| Compound | System | Functional | Remark | Adsorption energy, negative when adsorption is favourable [eV] |
|---|---|---|---|---|
| bis(N,N'-diisopropylacetamidinato)iron adsorbed on α-cristobalite SiO2(101) with 4.9 single silanols per nm² | coverage 0.61 per nm², intact | HSE06-D3//r2SCAN+rVV10 | the same calculation in r2SCAN+rVV10 missed its lab check | -1.32 |